First-principles data

freestanding (001)-oriented antipolar Pbca Hf₀.₅Zr₀.₅O₂ thin film with a thickness of 6 cation layers, Miller indices for a 10.0 × 5.2 × 5.1 Å cell, alternating Hf and Zr planes, unpassivated, 2 Gd_Hf + 1 V_O per 53 Å² cell, dopants in the surface cation layer / PBEsol on r2SCAN+rVV10 geometries (remark: the same calculation in r2SCAN+rVV10 missed its lab check; includes a lasting rearrangement of the host; the doped film is only metastable with the dopants in the middle; includes a rearrangement of a face with the dopants in the middle) / segregation energy (mid-film reference, negative values favorable): -0.637 eV per Gd